Compound, Case, Method, Remark, Result
α-cristobalite SiO2(101) surface with 4.9 single silanol groups/nm², "reaction O-Sn(NMe2)3* + H2S → O-Sn(NMe2)2(SH)* + HNMe2 (co-reactant's ligand exchange; following O-H* + Sn(NMe2)4 → O-Sn(NMe2)3* + HNMe2; the grafted Sn is bonded to one O of the surface), 1.63 nm² supercell", transition-state theory on HSE06-D3(BJ)//r2SCAN+rVV10, r2SCAN+rVV10 missed its lab check on barriers, "log10 of the rate of crossing the barrier in s⁻¹ (from the gas at 1 Torr, per free site, 100 °C) 5.0; log10 of the rate of crossing the barrier in s⁻¹ (from the gas at 1 Torr, per free site, 200 °C) 4.2; log10 of the rate of crossing the barrier in s⁻¹ (from the gas at 1 Torr, per free site, 300 °C) 3.7; log10 of the rate of crossing the barrier in s⁻¹ (from the gas at 1 Torr, per free site, 400 °C) 3.4; log10 of the rate constant of crossing the barrier in s⁻¹ (from an intermediate, 100 °C) 10.5; log10 of the rate constant of crossing the barrier in s⁻¹ (from an intermediate, 200 °C) 10.9"
H-Si(110) surface with each top Si atom singly terminated, "etch step Cl2(g) → Cl (on the site's neighbour Si) + Cl (on the site's own Si), with the surface's Si-Si parted (the first reaction of Cl2 near the Si-Si back bond of (*Si)(*SiH)2SiH), 1.25 nm² surface cell", transition-state theory on rev-vdW-DF2//r2SCAN+rVV10, r2SCAN+rVV10 missed its lab check on barriers; another bond may react more easily, "log10 of the rate of crossing the barrier in s⁻¹ (from the gas at 1 Torr, per free site, 25 °C) -2.0; log10 of the rate of crossing the barrier in s⁻¹ (from the gas at 1 Torr, per free site, 250 °C) 0.1; log10 of the rate of crossing the barrier in s⁻¹ (from the gas at 1 Torr, per free site, 600 °C) 1.4; log10 of the rate constant of crossing the barrier in s⁻¹ (from the adsorbed state, 25 °C) 4.1; log10 of the rate constant of crossing the barrier in s⁻¹ (from the adsorbed state, 250 °C) 7.6; log10 of the rate constant of crossing the barrier in s⁻¹ (from the adsorbed state, 600 °C) 9.5"